AuBa₄Sr₃ (P4/mmm)
functional: r2SCAN
density: 3.95 g cm⁻³

Co₂Ga₂Y (P4/nmm)
functional: r2SCAN
density: 7.19 g cm⁻³

Fe₅Si₃ (Im3̄m)
functional: r2SCAN
density: 7.28 g cm⁻³
observed: Fe5Si3 (hexagonal, P63/mcm): density = 6.55 g/cm³

Ca₄MgPd₃ (I4/mcm)
functional: r2SCAN
density: 4.47 g cm⁻³

CaCuSn₂ (P2₁/m)
functional: r2SCAN
density: 5.92 g cm⁻³

C₅H₄O₄ (Cmcm)
functional: r2SCAN+rVV10
density: 1.67 g cm⁻³

NiSb₂U (P4/nmm)
functional: r2SCAN
density: 10 g cm⁻³

Ba₂BiInO₆ (Pn3̄)
functional: r2SCAN
density: 7.60 g cm⁻³

Ba₂S₆TaTi (R3̄m)
functional: r2SCAN
density: 4.97 g cm⁻³

BaCuGe₂Pd (I4̄m2)
functional: r2SCAN
density: 7.06 g cm⁻³

O₄SbY (P2₁/c)
functional: r2SCAN
remark: elastically unstable
density: 6.09 g cm⁻³

Tb₅Tl₃ (P6₃/mcm)
functional: r2SCAN
density: 9.96 g cm⁻³